crystal; space group; case; functional; remark; result
gaseous Mg(OH)(dmap); -; name: (1-dimethylamino-2-propoxo)(hydroxo)magnesium; PBE0-D3(BJ)//ωB97X-D3(BJ); "not checked against measurements; the ion is at best metastable"; anion vertical detachment energy 0.63 eV
amorphous In-Ga-Zn-O (In:Ga:Zn = 1:4:1); -; "O atom (bonded to 2 In, 1 Ga and 1 Zn; 3.26 Å from the defect) at interstitial H (charge -1; as a hydroxyl; nearest metals Ga at 2.5 Å, In at 2.7 Å, In at 2.8 Å, In at 3.2 Å and Ga at 3.2 Å)"; HSE06 on r2SCAN geometries; "such values missed their lab check; a learned potential made the glass; metals trap two of the electrons, and in HSE06 such forms are almost never as stable as charge +1"; quadrupole coupling C_Q of ¹⁷O -3.15 MHz
Al4Sb3As; P-43m; rhenium-for-aluminum substitution (ReAl), an ordered alloy; DD-RSH-CAM; "spin-orbit coupling matters here, and is left out; less sure for a partly filled d or f shell"; "transition level above valence band (+1/0) 0.44 eV; transition level below conduction band (+1/0) 1.03 eV; transition level above valence band (0/-1) 0.99 eV; transition level below conduction band (0/-1) 0.48 eV"
4H-carborundum; P6_3mc; vanadium-for-silicon substitution, 4H polytype, charge -1, spin 1, on the quasi-cubic site of Si, about C3v symmetry, nucleus: C with 4 Si at 1.90 to 1.91 Å, 3.06 Å from the atom with the most spin; DD-PBE0 on HSE06 geometries; -; "isotropic ¹³C hyperfine coupling a -0.65 MHz; axial ¹³C hyperfine coupling b (A∥ = a + 2b) 0.66 MHz; net spin on the atom (in its Voronoi cell) -0.002 electrons"
the aqueous equilibrium [Cu(H2O)4]⁺ + C10H8N2 ⇌ [Cu(C10H8N2)(H2O)2]⁺ + 2 H2O; -; ligand, in any protonation state: 2,2′-bipyridine; PBE0-D3(BJ)/SMD//B3LYP-D4 with 12 explicit outer waters; "the same calculation in ωB97M-V/SMD missed its lab check; the method's mean absolute error on like measurements is 3.3 log units"; log10 of the binding constant at 25 °C 9.8
SiO2 on Si0.75Ge0.25(110) pseudomorphic to Si; -; "O atom (bonded to 1 B at 1.35 Å and 1 Si at 1.60 Å with an angle of 151°; bonded to the added B; 4.2 Å into the amorphous SiO2 from the interface) at a Si dangling bond (backed by three O) with B in place of the Si (charge 0; 4.1 Å into the amorphous SiO2 from the interface) in a stack"; r2SCAN ΔSCF on HSE06 geometries; "atoms' shifts narrowly missed their lab check; one small model of the interface"; core-level O 1s binding-energy shift (relative to the same atom without the defect) 0.24 eV
amorphous ternary oxide containing indium and gallium in a mole ratio of 2 to 1; -; "O atom (bonded to 2 In and 1 Ga; 3.75 Å from the defect) at interstitial H (charge +1; as a hydroxyl; nearest metals Ga at 2.2 Å, Ga at 2.5 Å, In at 2.7 Å, In at 2.8 Å and Ga at 2.8 Å)"; DFT-r2SCAN; "not checked against measurements; a learned potential made the glass; without the cell's charged background, about 0.2 eV higher per unit of positive charge; with the core hole its sign may differ"; "initial-state O 1s binding-energy shift (relative to its element's mean in the defect-free film) 0.30 eV; initial-state O 1s binding-energy shift (relative to the same atom without the defect) 0.16 eV"
gas-phase dissociation CrO2(OEt)2 → CrO(OEt)2 + O; -; -; r2SCAN-D4//ωB97X-D3(BJ); "not checked against measurements; the double hybrid and the other functionals disagree"; bond dissociation energy at 0 K 5.33 eV
the reaction HF* → F* + H* on Si-terminated Mo3Si(110) precovered with 17.7 F per nm²; -; 1.35 nm² cell; harmonic transition-state theory on r2SCAN+rVV10//rev-vdW-DF2; "the same calculation in rev-vdW-DF2 missed its lab check on clean surfaces' barriers; the barrier may be too high, as the path starts above the reactants' lowest state; the surface itself rearranges; the layer rearranges into a higher form than its reference, and a lower one may exist"; log10 of the reaction probability per collision from the gas (300 °C, if the layer doesn't block it) -17.8
clean Rh(111) surface; -; "Si atom (in SiH; bonded to H, and to 3 Rh of the surface) of the adsorbed product of the step SiH2Cl* → SiH2* + Cl* (earlier: SiH2Cl2 dissociates at its bond to Cl), coverage 1.01 per nm²"; r2SCAN on r2SCAN+rVV10 geometries; the product may have lower forms; "Bader charge of Si (ground state) 1.62 e; Bader charge of Si (with the core hole, counting its charge) 0.43 e; adsorbate's gain of Bader electrons with the core hole (which overstates the charge transfer) 1.86"
gallium monoarsenide; -; magnesium-hydrogen pair (Mg_Ga–H_i), charge 0, atom: As with 1 H at 1.52 Å and 3 Ga at 2.46 to 2.49 Å, 1.5 Å from the defect; PBEsol ΔSCF on r2SCAN geometries; "such values missed their lab check; one k-point can split like atoms by about 0.3 eV"; core-level As 3d binding-energy shift (relative to the perfect crystal) 0.59 eV
α-cristobalite SiO2 (101) with silanol number αOH = 4.9 nm⁻² (single silanols); -; "O atom (in C8H23OSb2Si2; bonded to C and Sb; accepting an H bond from O) of the adsorbed product of the step O-Sb(OEt)2* + Sb(SiMe3)3 → O-Sb(OEt)(Sb(SiMe3)2)* + SiMe3(OEt) (earlier: Sb(OEt)3 binds at O-H and loses OEt as EtOH), coverage 0.61 per nm²"; PBEsol ΔSCF on r2SCAN+rVV10 geometries; "not checked against measurements; the product may have lower forms; less sure, as electrons probably drifted into a level that the hole pulls down"; core-level O 1s binding-energy shift (relative to O bonded to C and Sb in gaseous Sb(OEt)3) 0.15 eV
rutile GeO2; P42/mnm; Co on Ge's site, charge -2, spin 3/2, about D2h symmetry, nucleus: O with 3 Ge at 1.87 to 1.90 Å, 4.46 Å from the atom with the most spin, mean of 8 alike; DFT-HSE06; -; "principal ¹⁷O hyperfine value (smallest in size) -0.32 MHz; principal ¹⁷O hyperfine value (middle in size) -0.35 MHz; principal ¹⁷O hyperfine value (largest in size) -0.96 MHz; core-polarization part of the isotropic ¹⁷O hyperfine coupling 0.07 MHz"
gaseous GeH(OH)2; -; name: hydridodihydroxogermanium; G0W0@ωB97X-D3(BJ)//ωB97X-D3(BJ); not checked against measurements; "binding energy of occupied level 7 (counted from the highest, with levels of like energy grouped) 13.2 eV; binding energy of occupied level 8 (counted from the highest, with levels of like energy grouped) 13.7 eV; binding energy of occupied level 9 (counted from the highest, with levels of like energy grouped) 14.8 eV; binding energy of occupied level 10 (counted from the highest, with levels of like energy grouped) 15.3 eV; binding energy of occupied level 11 (counted from the highest, with levels of like energy grouped) 17.0 eV; binding energy of occupied level 12 (counted from the highest, with levels of like energy grouped) 18.9 eV"
AbbA AbbA stacking of a parallel GaSe bilayer; -; at -4% biaxial strain, sites lettered from the bottom, anions in capitals; rev-vdW-DF2; "not checked against measurements; sensitive to the choice of valence shells"; "energy relative to AbbA BccB stacking 56.06 meV per unit cell; interlayer spacing between the facing atomic planes 3.854 Å"
splitting of surface-bound WO2Cl into adsorbed WO2 and one chlorine adatom on the silicon-terminated (112) face of tetragonal WSi2 precovered with 12.9 oxygen atoms per square nanometer; -; 1.24 nm² cell; r2SCAN+rVV10//rev-vdW-DF2; "the same calculation in rev-vdW-DF2 missed its lab check on clean surfaces' barriers; the saddle has no imaginary mode on a rigid slab; the surface itself rearranges; the layer rearranges into a higher form than its reference, and a lower one may exist; may include a further rebuilding of the surface"; energy of the transition state less that on the clean surface, both relative to the gas 1.12 eV
TaSi2; P6222; dissolved Cr, rich limits set by the pure elements or spontaneous vacancies, ignoring other compounds; RPBE on r2SCAN geometries; "not checked against measurements; this route is in doubt"; "equilibrium activation energy of diffusion as an interstitial, from its most stable site (Ta-rich) 3.74 eV; equilibrium activation energy of diffusion as an interstitial, from its most stable site (Si-rich) 4.91 eV"
zirconium trialuminide; Pm-3m; carbon-vacancy pair (C_i–V_Zr); DFT-r2SCAN; -; "relaxation volume (216-site supercell) -1.9 Å³; distance from the defect atom to the nearest Al atom 1.98 Å; distance from the C defect atom to the center of the vacant site 1.88 Å; Bader charge of the C defect atom -3.23 e"
rutile TiO2 with 1 Y for Ti and 1 V for Ti in 16 formula units; -; lowest arrangement found, stress-free, space group P1, the ideal rutile cell's axes a ≤ b, single domain at 0 K and fixed strain; r2SCAN+rVV10 with PBEsol's Born charges and ε∞; "this method missed its lab check; the rutile cell can't hold a distortion that may lower it; the cell is polar, so this may be a frozen ferroelectric's response; undoped rutile TiO2 comes out much too soft"; "lowest principal static permittivity 83.7; middle principal static permittivity 180; highest principal static permittivity 241"
HfZrO4; P-1; interstitial K, an ordered alloy; DD-RSH-CAM; this charge state isn't settled; "distance from the K atom to its nearest neighbour, O (charge -1) 2.25 Å; distance from the K atom to its nearest neighbour, O (charge -2) 2.26 Å; distance from the K atom to its nearest neighbour, O (charge -3) 2.26 Å"
P on Si's site with added H near the interface of SiO2 on Si(001) (model 3); -; 7.7 Å into the Si from interface 1; DFT-HSE06; "one site in one model; the passivant doesn't stay bonded at the defect; its depth differs with its charge"; net spin moment (charge state +2) 0.00 μB
amorphous ternary oxide containing gallium and zinc in a mole ratio of 1 to 5; -; "Zn atom (bonded to 4 O; 3.37 Å from the defect) at an O vacancy holding one H (charge -1; as H on metal; the missing O was bonded to 4 Zn; nearest metals Zn at 1.6 Å, Zn at 1.8 Å, Zn at 1.8 Å, Zn at 2.5 Å and Zn at 3.4 Å)"; DFT-r2SCAN; "not checked against measurements; a learned potential made the glass; metals trap two of the electrons, and in HSE06 such forms are almost never as stable as charge +1; without the cell's charged background, about 0.2 eV higher per unit of positive charge; with the core hole its sign may differ"; "initial-state Zn 1s binding-energy shift (relative to its element's mean in the defect-free film) -0.63 eV; initial-state Zn 1s binding-energy shift (relative to the same atom without the defect) -0.49 eV"
W(110)/m-HfO2(010)/W(110) stack with 5.6 extra O atoms per nm²; -; "Hf atom (bonded to 8 O at 2.01 to 2.36 Å; bonded to the added O; 3.1 Å into the monoclinic HfO2(010) from the electrode's outer plane) at interstitial O (1.3 Å outside the electrode's outer plane) in a stack"; LAK ΔSCF on r2SCAN geometries; "atoms' shifts narrowly missed their lab check; one small model of the interface; a final state screened by an electron from the metal, up to 1 eV under the poorly screened one; the shift's zero is unsure by a few tenths of an eV; the frozen core made Hf's shifts 21% too large in test molecules"; core-level Hf 4f binding-energy shift (relative to the mean line 3 to 5.5 Å from the metal in the monoclinic HfO2(010) without the defect) 0.08 eV
hafnium osmium germanide HfOsGe; P-62m; -; DFT-r2SCAN; "not checked against measurements; the lattice has imaginary phonons at 295 K in one or more functionals"; "share of the projected density of states at the Fermi level (Hf s orbitals) 1 %; share of the projected density of states at the Fermi level (Hf p orbitals) 1 %; share of the projected density of states at the Fermi level (Hf d orbitals) 36 %; share of the projected density of states at the Fermi level (Os s orbitals) 1 %; share of the projected density of states at the Fermi level (Os p orbitals) 2 %; share of the projected density of states at the Fermi level (Os d orbitals) 42 %"
anatase titanium(IV) oxide; -; nitrogen-yttrium pair (NO–YTi), charge +1, spin 1/2, about Cs symmetry, nucleus: Ti with 5 O at 1.84 to 2.12 Å and 1 N at 1.98 Å, 1.98 Å from the atom with the most spin; DD-PBE0 on HSE06 geometries; -; "isotropic ⁴⁷Ti hyperfine coupling a 3.47 MHz; axial ⁴⁷Ti hyperfine coupling b (A∥ = a + 2b) 0.21 MHz; quadrupole coupling eQVzz/h of ⁴⁷Ti 33.7 MHz; net spin on the atom (in its Voronoi cell) -0.022 electrons"
GaN in the flat-layer P6_3/mmc-type hexagonal structure (planarity imposed), with Li on 16.7% and Ta on 16.7% of cation sites; -; stress-free, one quasi-random Ga32Li8Ta8N48 cell; DFT (LDA); not checked against measurements; "lattice constant a 3.358 Å; lattice constant c 4.528 Å"
titanium(IV) carbide; Fm-3m; V_C–N complex, N next to 6 Ti, including the vacancy's formation, N taken from NH3 with release of H2, removed C referred to the pure element; RPBE on rescaled r2SCAN geometries; not checked against measurements; "solution energy (without zero-point energy) -0.82 eV; solution energy (with zero-point energy from r2SCAN) -1.23 eV"
N on C's site with added H near the interface of nitrided SiO2 on the polar faces of 4H-SiC; -; 6.4 Å into the 4H-SiC from interface 1, the Si face, (0001), of 4H-SiC against nitrided SiO2; DFT-HSE06; "one site in one model; not checked against measurements"; "binding energy (positive if bound) relative to a free H atom (Fermi level at mid-gap of 4H-SiC) 0.48 eV; binding energy (positive if bound) relative to a free H atom (Fermi level at the CBM of 4H-SiC) 2.05 eV"
gaseous GeMe2(NMe2); -; name: (dimethylamido)dimethylgermanium; binary-encounter-Bethe (BEB) theory on G0W0 levels//ωB97X-D3(BJ); not checked against measurements; "electron-impact ionization rate coefficient (Maxwellian electrons, kT = 2 eV) 9.8e-16 m³/s; electron-impact ionization rate coefficient (Maxwellian electrons, kT = 3 eV) 5.7e-15 m³/s; electron-impact ionization rate coefficient (Maxwellian electrons, kT = 5 eV) 3.1e-14 m³/s; electron-impact ionization rate coefficient (Maxwellian electrons, kT = 10 eV) 1.5e-13 m³/s"
amorphous ternary oxide containing gallium and zinc in a mole ratio of 5 to 1; -; "O atom (bonded to 3 Ga and 1 Zn; 3.74 Å from the defect) at interstitial H (charge -1; as H on metal; nearest metals Zn at 1.7 Å, Ga at 1.7 Å, Zn at 2.5 Å, Ga at 2.9 Å and Ga at 3.1 Å)"; DFT-r2SCAN; "not checked against measurements; a learned potential made the glass; usually not the lowest form at this charge; without the cell's charged background, about 0.2 eV higher per unit of positive charge; with the core hole its sign may differ"; "initial-state O 1s binding-energy shift (relative to its element's mean in the defect-free film) 0.13 eV; initial-state O 1s binding-energy shift (relative to the same atom without the defect) -0.29 eV"
magnesium zinc selenide MgZnSe2; P-4m2; germanium-for-selenium substitution (GeSe), an ordered alloy, with the pure elements as reservoirs; r2SCAN+rVV10 with HSE06 band edges; not checked against measurements; "formation energy with Fermi level in mid gap 4.28 eV; most stable charge with Fermi level in mid gap 0.00 e"
zinc monoxide; -; platinum-for-zinc substitution (PtZn), neutral, 2 unpaired electrons, Pt relaxed off the site; DFT-HSE06; -; "distance from Pt to O (the nearest O among the neighbors of Pt and of its starting site) 2.07 Å; stretching force constant between Pt and O (the nearest O among the neighbors of Pt and of its starting site) 7.2 eV/Å²; distance from Pt to O (the 2nd nearest O among the neighbors of Pt and of its starting site) 2.09 Å; stretching force constant between Pt and O (the 2nd nearest O among the neighbors of Pt and of its starting site) 7.2 eV/Å²; distance from Pt to O (the 3rd to 4th nearest O among the neighbors of Pt and of its starting site) 2.22 Å; stretching force constant between Pt and O (the 3rd to 4th nearest O among the neighbors of Pt and of its starting site) 5.2 eV/Å²"